Simulation summary

With PBE0-D3(BJ)/SMD//B3LYP-D4 with no outer waters, we obtain for the aqueous conversion of [Zr(C4H5NO4)(OH)2(H2O)2] (pentagonal bipyramidal, singlet, ligand bound by 1 amine N and 2 carboxyl O) to [Zr(C4H5NO4)(OH)2(H2O)3] (dodecahedral, singlet, ligand bound by 1 amine N and 2 carboxyl O) (balanced by liquid water; ligand, in any protonation state: iminodiacetate) (remark: not checked against measurements) a standard Gibbs energy change at 25 °C of 26.3 kJ/mol.